First-principles data

chd adsorbed on Ru(0001) precovered with 11.8 F per nm², 1.02 nm² cell, chd: 1,3-cyclohexadiene; RPBE//rev-vdW-DF2 (remark: the same calculation in rev-vdW-DF2 missed its lab check on clean surfaces; includes a transfer of charge that depends on the cell, and is probably overstated); E_ads (negative if bound) -0.44 eV